DFT results

RbNCO [R3m] by WC → energy of formation -1.02 eV/atom
sodium tribromide [P-1] by r²SCAN → energy of formation -1.02 eV/atom
InSb3Se2Te4 [R3m] by HSE06+D3(BJ) (remark: doubtful: it includes the strain energy of another functional's geometry) → energy of formation -0.23 eV/atom
BiAs3S2Te4 [R3m] by LDA → energy of formation -0.10 eV/atom
Hg2SnGeAs4 [I-42m] by LDA → energy of formation 0.05 eV/atom
Ag2SrO2 [C2/c] by r²SCAN (remark: doubtful) → energy of formation -1.28 eV/atom
CaInVF6 [P312] by HSE06 → energy of formation -3.21 eV/atom
LuScSi2O7 [C2] by PBEsol → energy of formation -3.26 eV/atom
LaLu5WO12 [P1] by r²SCAN → energy of formation -3.57 eV/atom
BaAg2MoS4 [I222] by BLYP (remark: not the ground state) → energy of formation -0.86 eV/atom
RbAgS [P-6m2] by r²SCAN → energy of formation -0.78 eV/atom
Cu3AgCl4 [I-42m] by SCAN (remark: doubtful: it includes the strain energy of another functional's geometry) → energy of formation -0.52 eV/atom